1. scandium gallium nitride Sc<sub>3</sub>Ga<sub>2</sub>N<sub>5</sub> in I4/mmm, (110) surface plane, 4.4 Å film: DFT (PBEsol) nearest-neighbor distance averaged over all atoms 2.096 Å, slab thickness d between the centres of the outermost atoms 2.206 Å, smallest interatomic separation 2.021 Å
2. AgCuI2 in P21/m, sheet, 2 layers: rSCAN calculated bandgap energy 1.81 eV
3. scandium indium nitride ScInN<sub>2</sub>, (110)-cut slab, about 9 Å thick ({100} on the underlying cubic axes), with Y for the outermost Sc: DFT-LDA work function 3.69 eV
4. 3R-WS<sub>2</sub>, chlorine atom occupying a sulfur lattice site (Cl<sub>S</sub>) (site 1 of 2), 1 in 32: rev-vdW-DF2 calculated width of the largest electronic gap close to E<sub>F</sub> 0.821 eV, calculated occupied-unoccupied gap 0.000 eV; vs measured: undoped WS2 (3R, R3m): optical gap 2.07 eV
5. Cs<sub>6</sub>Cl<sub>5</sub>Br in Cmmm, selenium atom occupying a chlorine lattice site (Se<sub>Cl</sub>) (site 2 of 3), 10% Se: MS2 total spin magnetic moment of the cell 1 Bohr magnetons, largest local magnetic moment (spin contribution) 0.500 Bohr magnetons
6. ZrSn2S6 in C2/m, sheet, 2 layers: HSE06@PBE E<sub>vac</sub> − E<sub>CBM</sub> 5.32 eV
7. B<sub>6</sub>N<sub>3</sub>SbP<sub>2</sub> in P31m: PBE+rVV10L near-Fermi-level density of states (DOS, window half-width ≈ 0.4 eV) 0.061 states/eV per atom
8. α-Ga<sub>2</sub>O<sub>3</sub>, (0001) surface plane, 6.7 Å film: DFT-LDA E<sub>vac</sub> − E<sub>VBM</sub> 7.29 eV
9. wurtzite MgO in P6<sub>3</sub>mc, (10-10) surface plane, 11.4 Å film: DFT (PBE) E<sub>vac</sub> − E<sub>CBM</sub> 2.53 eV; vs measured: MgO (Fm-3m): electron affinity 1 eV
10. bütschliite K<sub>2</sub>CaC<sub>2</sub>O<sub>6</sub>, neutral potassium vacancy (V<sub>K</sub>), 33-atom cell, from the pure elements: DFT (PBE) defect formation enthalpy ΔH<sub>f</sub> 3.62 eV
11. Sb<sub>2</sub>SeTe<sub>2</sub> in Cm, (010) surface plane, 6.3 Å film: DFT (PBE) surface energy σ 0.34 J m-2
12. indium gallium aluminum antimonide In<sub>2</sub>GaAl<sub>2</sub>Sb<sub>5</sub> in Cm: HSE06@PBE calculated bandgap energy 0.71 eV
13. NiAs-type AlAs in P63/mmc, neutral Al vacancy, 72-atom cell, As-rich: SevenNet-l3i5 (machine-learned potential) defect formation enthalpy ΔH<sub>f</sub> 0.44 eV
14. Cs<sub>2</sub>SiAs<sub>2</sub> in Ibam, neutral cesium vacancy (V<sub>Cs</sub>), 30-atom cell: r2SCAN meta-GGA calculated width of the largest electronic gap close to E<sub>F</sub> 1.505 eV, calculated occupied-unoccupied gap 0.000 eV
15. SiGe<sub>5</sub>P<sub>8</sub> in Pm: DFT (PBE) density 3.180 g/cm³, nearest-neighbor distance averaged over all atoms 2.342 Å, unit cell dimension a 9.973 Å, lattice constant b 3.847 Å, unit cell dimension c 9.997 Å, conventional unit cell angle β 119.6 °
16. ilmenite-type LiNbO<sub>3</sub> in R-3: DFT (PBEsol) relative permittivity ε<sub>r</sub> (electronic contribution, averaged over directions) 4.495, direction-averaged n(0) 2.120, birefringence Δn (n<sub>e</sub> − n<sub>o</sub>) -0.419; vs measured: LiNbO3 (R3c): electronic permittivity 4.5 (single crystal, at 1060 nm, square of refractive index at 1.06 um), size of the birefringence 0.0919 (single crystal, at 600 nm); LiNbO3 (trigonal, R3c): refractive index 2.286 (at 633 nm)
17. tetragonal γ-LiAlO<sub>2</sub>, (001) surface plane, 4.7 Å film: PW91 calculated bandgap energy 3.51 eV
18. GeSiO<sub>4</sub> in P2<sub>1</sub>, nitrogen atom occupying an oxygen lattice site (N<sub>O</sub>) (site 1 of 4), 1 in 16: DFT-LDA total spin magnetic moment of the cell 1 Bohr magnetons, largest local magnetic moment (spin contribution) 0.545 Bohr magnetons
19. SnPbGe<sub>2</sub>Se<sub>4</sub> in Pm: DFT-LDA shear modulus (VRH average) 22.48 GPa, E<sub>Hill</sub> 56.77 GPa, max. Γ phonon freq. (computed cell) 214.5 cm-1, Poisson's ratio (Hill) 0.263
20. Zr4AlPb in P-6m2, Hf substituting for Zr (next to 2 Al, 3 Pb and 6 Zr), 1 in 24: DFT (PBE) (remark: doubtful: it includes the strain energy of another functional's geometry) energy of substitution 0.29 eV
21. δ-AuSn in P63/mmc, Zn substituting for Sn, 1 in 16: DFT (PBE) energy of substitution 0.32 eV
22. In2GaAlSb4 in Cm, (010) surface, 4.5 Å film: DFT (PBE) surface energy σ 0.33 J m-2
23. CaCl2 in Fm-3m, (111) surface, 3.8 Å film: SCAN calculated smallest direct gap 5.799 eV; vs measured: bulk CaCl2 (Pnnm): band gap 10.5 eV (single crystal, XPS and quantum yield)
24. chalcopyrite CuGaSe2 in I-42d, (110) surface, 5.9 Å film: DFT (PBEsol) calculated bandgap energy 0.59 eV; vs measured: bulk CuGaSe2 (chalcopyrite, I-42d): band gap 1.68 eV (300 K)
25. ordered In₀.₂₅Ga₀.₂₅Al₀.₅P in Pm: r2SCAN meta-GGA average electron effective mass 0.28 mₑ
26. ZrTiO4 in I-4m2, Nb substituting for Ti, under -1% of biaxial strain in the (001) plane, 1 in 5: DFT (PBEsol) unit cell dimension a 3.848 Å, unit cell dimension c 10.36 Å, avg. dopant–NN distance (6 neighbors) 1.988 Å, ΔV<sub>atom</sub>/V<sub>atom</sub> 1.051 %
27. BiSbTe<sub>3</sub> in R3m, freestanding sheet, 2 layers: PBE+D3(BJ) (remark: doubtful) E<sub>vac</sub> − E<sub>CBM</sub> 4.38 eV
28. aluminum gallium arsenide AlGa<sub>2</sub>As<sub>3</sub> in P3m1, (11-20) surface plane, 4.0 Å film: HSE06@PBE E<sub>vac</sub> − E<sub>CBM</sub> 3.37 eV
29. SnGeSe3S, sheet: DFT (PBEsol) (remark: doubtful: the gap is so narrow that the bands may be inverted) average electron effective mass 0.37 mₑ
30. W<sub>2</sub>SSe<sub>3</sub> in P-3m1: PBE+D3(BJ) unit cell dimension a 3.245 Å, unit cell dimension c 25.23 Å
31. Ga3N2P in P63mc: r2SCAN meta-GGA near-Fermi-level density of states (DOS, window half-width ≈ 0.4 eV) 0.050 states/eV per atom
32. In<sub>2</sub>PAs in R3m, (11-20) surface plane, 4.3 Å film: HSE06 hybrid DFT calculated smallest direct gap 2.365 eV